Simulation summary

Within ωB97M-V/SMD//B3LYP-D4 with no outer waters, [Ni(C₂H₄O₇P₂)(H₂O)₄]2- in aqueous media (octahedral, triplet, ligand bound by 2 phosphoryl O, protonated at alcohol O; ligand, in any protonation state: 1-hydroxyethane-1,1-diphosphonate) is found to have a Wiberg bond order from Ni to the ligand's phosphoryl O of 0.21, a minimum Ni–water Wiberg bond order of 0.14 and a largest Ni–water Wiberg bond order of 0.16.